First-principles data

formula; case; functional; remark; ground-state IAO charge of Ge [e]
nitrided Ge(001)/GeO2 stack; "Ge atom (bonded to 2 O at 1.73 to 1.75 Å and 2 N at 1.88 Å; 2.2 Å into the amorphous GeO2 from the interface) in a stack"; hybrid DFT (HSE06); one small model of the interface; 1.47